First-principles data

With r²SCAN+rVV10, we obtain for the band of the O-H stretch of OH bonded to Zr (one mode per cell) at the reacting site after the step Zr-O-H* + Hf(NMe2)4 → Zr-O-Hf(NMe2)3* + HNMe2 (earlier: ZrCl4 binds at O-H and loses Cl as HCl, then H2O replaces the grafted group's Cl with OH, releasing HCl (three times)) on hydroxylated α-cristobalite SiO$_{2}$(101) (single silanols, 4.9 OH/nm²) (cell area 1.6 nm²) (remark: not checked against measurements; the product may have lower forms) an I$_{IR}$ per cell (E ⊥ surface) of 13 km/mol.

With HSE06 on r²SCAN+rVV10 geometries, we obtain for rock-salt AlN co-doped with 4.17 at.% In and 4.17 at.% Y (cation basis) (fully relaxed, single Al$_{44}$In$_{2}$Y$_{2}$N$_{48}$ SQS) (remark: the same calculation in r2SCAN+rVV10 missed its lab check) a ΔE relative to wurtzite of 361.3 meV per formula unit.